Calculated properties

When a niobium substitutional on magnesium in magnesia (MgO) is calculated with HSE06 hybrid DFT, the photoluminescence linewidth at 300 K for recombination of a valence-band hole with the defect in charge state +1 is 0.77 eV.

We ran r2SCAN meta-GGA on a self-supporting film (orientation (110), thickness 3.03 nm) of cubic copper (Cu) in Fm$\bar{3}$m, no. 225 (24 monolayers) and found that its optimized spacing between layers 1 and 2, counted from the top surface is 1.141 Å, its optimized spacing between layers 2 and 3, counted from the top surface is 1.317 Å and its optimized spacing between layers 3 and 4, counted from the top surface is 1.252 Å.

We ran RPBE on rescaled r²SCAN geometries (VASP) on Nb on Ru's site at the intrinsic stacking fault on (111) in Ru in Fm-3m (relative to its site in the bulk) (remark: not checked against measurements) and found that its site energy at 1.1 Å from the fault center (hexagonal stacking) is 0.159 eV, its relative energy of the site with local cubic stacking at a distance of 3.2 Å from the middle of the fault is 0.032 eV and its relative energy of the site with local cubic stacking at a distance of 5.4 Å from the middle of the fault is -0.043 eV.

We ran rev-vdW-DF2 on SiH$_2$SiH$_2$(ads) on CoSi$_2$(110) with Co/Si termination and found that its Bader net charge Q$_{ads}$ is -0.04 e, its ΔΦ (after minus before adsorption) at one adsorbate per 1.21 nm² is -0.25 eV and its highest unscaled harmonic adsorbate frequency ω$_{max}$ is 2108 cm⁻¹.

We ran RPBE//rev-vdW-DF2 on the elementary step SiH$_2$Cl* + * → SiHCl* + H* on W(110) (remark: not checked against measurements) and found that its reaction energy with each species adsorbed separately is -0.42 eV.

When gaseous TeHCl⁻ (doublet, anion of: chlorohydridotellurium) is calculated with ωB97X-D3(BJ), the ω_1 (harmonic, 3 modes in ascending order) is 172 cm⁻¹, the ω_2 (harmonic, 3 modes in ascending order) is 358 cm⁻¹ and the ω_3 (harmonic, 3 modes in ascending order) is 2191 cm⁻¹.

We ran r2SCAN meta-GGA on a carbon substitutional on nitrogen next to a carbon substitutional on silicon in β-silicon nitride (charge 0, Cs symmetry, local vibrational mode: the 3rd highest of 3, in a phonon gap) (remark: may lie within the host's longitudinal optical band) and found that its lesser of the fractional contributions to the mode kinetic energy from the 2 Si neighbours 1.86 Å away from the C of the defect is 0.04 and its angle of the vibration direction to the c-axis for the defect's carbon atom nearest to nitrogen is 71 deg.

We ran HSE06 hybrid DFT on tetragonal yttrium dicarbide in I4/mmm, no. 139 (remark: not checked against measurements) and found that its ρ₀λ product along a (constant mean free path approximation) is 12.7 ×10⁻¹⁶ Ω m², its ρ₀λ product along c (constant mean free path approximation) is 8.18 ×10⁻¹⁶ Ω m² and its product of bulk resistivity and electron mean free path, averaged over current directions, with constant mean free path is 10.7 ×10⁻¹⁶ Ω m².

We ran binary-encounter-Bethe (BEB) theory on Hartree-Fock orbitals with an ωB97M-V threshold on gaseous Si(OtBu) (name: (tert-butoxo)silicon) (remark: not checked against measurements) and found that its total electron-impact ionization cross section at 8 eV is 0.594 Å², its total electron-impact ionization cross section at 10 eV is 1.15 Å², its total electron-impact ionization cross section at 12 eV is 1.69 Å², its total electron-impact ionization cross section at 15 eV is 2.93 Å², its total electron-impact ionization cross section at 20 eV is 6.11 Å² and its total electron-impact ionization cross section at 30 eV is 10.8 Å².

We ran r2SCAN meta-GGA on an O atom (neighbours Ga at 1.83 Å (which has 4 O), Zn at 2.05 Å (4 O), In at 2.15 Å (6 O); H at 2.27 Å; 2.27 Å from the defect) at interstitial H (charge 0; as H on metal; nearest metals In at 1.9 Å, Ga at 2.0 Å, Zn at 2.4 Å, In at 3.5 Å and Zn at 3.6 Å) in amorphous mixed oxide of indium, gallium and zinc in the atomic proportions 3:1:1 (remark: a learned potential made the glass; the structure isn't a minimum in HSE06; this form is never the stable one in HSE06) and found that its oxygen-17 isotropic hyperfine coupling (HFC) is -19.0 MHz, its ¹⁷O hyperfine tensor eigenvalue closest to zero is -5.7 MHz, its principal ¹⁷O HFCC (middle in magnitude) is -6.0 MHz and its largest-magnitude principal component of the oxygen-17 hyperfine interaction is -45.4 MHz.

We ran LAK on r²SCAN geometries on an O atom (bonded to 1 In and 2 Zn; 3.75 Å from the defect) at an O vacancy (charge +2; the missing O was bonded to 1 In and 3 Zn; nearest metals In at 2.2 Å, Zn at 2.3 Å, Zn at 2.4 Å, Zn at 2.5 Å and Ga at 3.6 Å) in low-density a-InGaZnO$_4$ (ρ = 5.24 g/cm³) (remark: such values missed their lab check; a learned potential made the glass; includes a lasting rearrangement of the glass; the sign means little, as η is near 1) and found that its ¹⁷O QCC (C_Q) is 3.83 MHz.

We ran rev-vdW-DF2 on the band of the O-H stretch of hydrogen-bonded OH bonded to two Hf (the lower in wavenumber of 2 such; one mode per cell) at the reacting site after the step O-H* + SiMe3(NMe2) → O-SiMe3* + HNMe2 on OH-terminated monoclinic HfO$_2$(001) (7.6 bridging OH nm⁻²) (slab model with a cell area of 1.1 nm²) (remark: not checked against measurements; the product may have lower forms) and found that its IR intensity per cell with the field normal to the surface is 4.8 km/mol.

We ran DD-RSH-CAM on a phosphorus substitutional on aluminum in monoclinic Al7 In1 N8 in Cm, no. 8 (alloy with ordered site occupancy, 2a crystallographic site with 4 adjacent nitrogen atoms, 1.91 Å away on average) (remark: a further charge may be stable) and found that its max. stable charge state q is 2 e and its lowest stable charge state q is 0.00 e.

When diffusion of the Ni vacancy along the Σ3 (111)[1-10] symmetric tilt grain boundary in fluorite NiSi2 is calculated with DFT (PBEsol) (remark: not checked against measurements), the migration energy along [1$\bar{1}$0] is 1.71 eV, the migration energy along [11$\bar{2}$] is 1.71 eV, the lowest-direction migration energy relative to bulk is -0.44 eV and the migration barrier in the easiest direction minus the bulk's, plus the segregation energy is -0.53 eV.

We ran r²SCAN ΔSCF on an O atom (neighbours In at 2.08 Å (which has 5 O), In at 2.11 Å (5 O), In at 2.28 Å (6 O), In at 2.49 Å (6 O)) in amorphous indium-zinc oxide (1:1 In:Zn) (melt-quench model no. 1, without defects) (remark: not checked against measurements; a learned potential made the glass) and found that its E$_B$(O 1s) − ⟨E$_B$(O 1s, defect-free film)⟩ is 0.05 eV.

We ran PBEsol on rescaled r²SCAN geometries on interstitial fluorine in orthorhombic dinickel silicide (Ni$_2$Si) in Pnma, no. 62 (at 1 bar F$_2$, assuming no compound formation) (remark: not checked against measurements) and found that its log10 of the fluorine solubility (atoms per host atom) at 100 °C is -22.3, its log10 of the fluorine solubility (atoms per host atom) at 400 °C is -14.3 and its log10 of the fluorine solubility (atoms per host atom) at 800 °C is -10.6.

We ran r²SCAN+rVV10 with HSE06 band edges on a germanium substitutional on selenium in 2H-molybdenum diselenide (best-case growth conditions for incorporation, μ_Ge = 0 eV and μ_Se = -0.86 eV with the elemental standard states as zero) (remark: not checked against measurements) and found that its defect formation energy ΔH$_D$,q (q = -1, E$_F$ = E$_V$) is 2.51 eV, its defect formation energy ΔH$_D$,q (q = -2, E$_F$ = E$_V$) is 3.57 eV and its defect formation energy with E$_F$ halfway between the VBM and CBM is 1.81 eV.

When diffusion of the Ni self-interstitial along the coincidence interface of Si-terminated NiSi2(111) with Ti-terminated TiN(111) (7:12 lattice match, 10.9° rotation, strains of -2.8% and -2.8% in TiN) is calculated with DFT (PBEsol) (remark: the same calculation in r2SCAN missed its lab check; an idealized interface; a path might leave an antisite behind), the migration energy along [$\bar{1}$01] is 1.59 eV, the migration energy along [1$\bar{2}$1] is 1.59 eV, the lowest-direction migration energy relative to bulk is -0.01 eV and the migration barrier in the easiest direction minus the bulk's, plus the segregation energy is -1.72 eV.

We ran ωB97M-V//ωB97X-D3(BJ) on gaseous ZnF(OH) (name: fluoro(hydroxo)zinc) (remark: not checked against measurements) and found that its ionisation energy (vertical) is 11.65 eV, its IE_ad is 11.36 eV, its EA (vertical) is 0.00 eV, its adiabatic electron affinity is 0.52 eV and its vertical electron detachment energy of the anion is 1.88 eV.

When the reaction O-H* + Hf(MeCp)2Me2 → O-Hf(MeCp)2Me* + CH4 (Hf(MeCp)2Me2 = dimethylbis(methylcyclopentadienyl)hafnium) at a full inhibitor layer of acetic acid (bound by AcOH + OH* → C2H3O2* + H2O; 3.4 per nm²), less one molecule per cell, on amorphous SiO$_2$ with 4.1 OH/nm² (1.45 nm² periodic slab model) is calculated with r²SCAN+rVV10 (remark: an unconfirmed saddle; one patch of a glass that a learned potential made; the slab has a lower form), the atoms-in-molecules (AIM) charge of the reacting O atom at the transition state is -1.51 e, the atoms-in-molecules (AIM) charge of the reacting H atom at the transition state is 0.57 e, the atoms-in-molecules (AIM) charge of the reacting Hf atom at the transition state is 2.19 e and the atoms-in-molecules (AIM) charge of the reacting C atom at the transition state is -0.47 e.

We ran RPBE//r²SCAN+rVV10 on the reaction La* + 3 Cl* → La vacancy + LaCl3(g) at a top La atom (originally bonded to 8 Cl) on (10$\bar{1}$0) surface of LaCl$_3$ (in-plane supercell area: 1.96 nm2) (remark: not checked against measurements) and found that its etch product desorption energy is 2.21 eV.

When the gas-phase dissociative ionization e⁻ + GaH2(OMe) → GaH2 + OCH3⁺ (rearranged) + 2 e⁻ is calculated with CCSD(T)//ωB97X-D3(BJ) (remark: not checked against measurements), the reaction threshold energy from thermochemistry at 0 K is 11.27 eV.

We ran HSE06 hybrid DFT on oxygen vacancy (V_O) close to the interface between amorphous SiO$_2$ and amorphous InGaZnO$_4$ (layer: amorphous InGaZnO$_4$, distance from interface 2: 2.2 Å, bonded atoms: 1 Ga + 2 Zn) (remark: one site in one model; one charge is only metastable; the glass itself may hold the carrier; the defect moves or rebonds away from this site; not converged with the cell's size; an unsure charge correction; a lower structure may be missing; this method missed its lab check; includes rebonding) and found that its energy of the vertical +1 → +2 charge transition level measured from the valence band edge of amorphous InGaZnO$_4$ is 0.59 eV and its ΔQ between the relaxed geometries of charge states +2 and +1 is 39.2 amu^½ Å.

We ran RPBE-D3//r²SCAN+rVV10 on AlMe2Cl adsorbed on GaN(0001), with H on three in four of the top Ga atoms (molecularly adsorbed at 0.95 per nm²) (remark: not checked against measurements; the slab has an unscreened polarization field; counts from the monomer, though the vapour can be largely dimers; a bond of the surface opens) and found that its energy of adsorption, negative when adsorption is favorable is -1.47 eV.

We ran r2SCAN meta-GGA on a self-supporting film (orientation (110), thickness 1.88 nm) of cubic niobium metal (Nb) in Im$\bar{3}$m, no. 229 (at 300 K, for charge transport in the [001] direction in a slab of 8 atomic planes) (remark: not checked against measurements) and found that its ballistic conductance per unit width at E − E$_F$ = -0.2 eV is 44.1 G₀/nm, its ballistic conductance per unit width at E − E$_F$ = -0.1 eV is 40.9 G₀/nm, its ballistic conductance per unit width at E − E$_F$ = +0.1 eV is 39.2 G₀/nm and its ballistic conductance per unit width at E − E$_F$ = +0.2 eV is 36.7 G₀/nm.

When one Xe atom in fluorine-doped silicate glass (SiOF) with 7 at% F (Si$_{36}$F$_8$O$_{68}$ supercell) (lowest-energy interstitial site of one cell, centre 3.61 Å from the nearest pristine host atom, shortest contact with the host Xe···F 3.64 Å) is calculated with r²SCAN on r²SCAN+rVV10 geometries (remark: not checked against measurements; the glass is a bond-switching model), the solution energy E$_{sol}$ (gas-phase reference, negative = bound) is -0.10 eV.

When a vacancy of O next to interstitial H in α-Al2O3 in R-3c (charge 0, spin 1/2, about C1 symmetry, nucleus: Al with 5 O at 1.87 to 2.02 Å, with the most spin) is calculated with HSE06 hybrid DFT (remark: this charge is never the stable one), the ²⁷Al nuclear quadrupole coupling constant (NQCC) is -5.35 MHz, the quadrupolar asymmetry parameter η$_Q$ is 0.85, the local spin population from Voronoi analysis is 0.272 electrons, the s-projected spin magnetization within the atom's PAW sphere is 0.086 electrons, the site-projected net spin of p character (PAW sphere) is 0.071 electrons and the d-orbital spin population in the atom's PAW sphere is 0.014 electrons.

When O vacancy in amorphous In–Ga–O with a cation ratio In:Ga of 2:1 (Fermi level at the conduction band edge, relative to ½O$_2$) is calculated with r2SCAN meta-GGA (remark: a learned potential made the glass; not checked against measurements; some of its traps are shallow in r2SCAN, and may ionise in a larger cell), the formation energy standard deviation among defect sites, charge 0 is 0.44 eV.

We ran B3LYP-D4/C-PCM on the first transition state in the aqueous cleavage of the Si-O bond of Si(OH)3-OSi(OH)3 (a cluster model of SiO2) by F⁻ with NH4⁺ (3 further explicit waters, etchant at 1 mol/L, its parts already together, associative path; at this point: Si-F forms) and found that its interatomic distance r(Si-O) for the bond to the departing group is 1.638 Å, its absolute value of the imaginary frequency is 158 cm⁻¹, its interatomic distance r(Si-F) for the developing bond is 2.126 Å and its attack angle relative to the bond to the leaving group is 85 deg.

We ran PBE0-D3(BJ) on r²SCAN+rVV10 geometries on one Kr atom in AlN (amorphous) (remark: not checked against measurements; a learned potential made the glass) and found that its ΔE$_{sol}$ (free gas → lowest-energy site, negative if exothermic, median over 5 cells) is 3.21 eV.

When N_O in amorphous In-Ga-Zn-O (In:Ga:Zn = 2:1:3) (at an O site originally bonded to In at 2.05 Å, Zn at 2.16 Å, In at 2.28 Å, In at 2.29 Å, Fermi level at the conduction band minimum, against ½N2 and ½O2) is calculated with DD-PBE0 (remark: a learned potential made the glass; not checked against measurements, and a related check on crystals missed; one site in one model), the formation energy in charge state +1 is 5.51 eV and the formation energy in charge state -1 is 3.84 eV.

We ran rev-vdW-DF2 on r²SCAN+rVV10 geometries on single Sb atom on suspended h-BN monolayer with a tetravacancy centred on one N whose 6 edge atoms are substituted by O (remark: the same calculation in r2SCAN+rVV10 missed its lab check) and found that its maximum binding energy over all sites, relative to the free atom (positive = bound) is 0.21 eV, its transition-state energy relative to the isolated atom, for passage through the sheet is 1.97 eV, its energy of the lowest-energy site referenced to the adatom on the pristine sheet is -0.04 eV and its transition-state energy for passing through the sheet, relative to an adatom on the pristine sheet is 2.14 eV.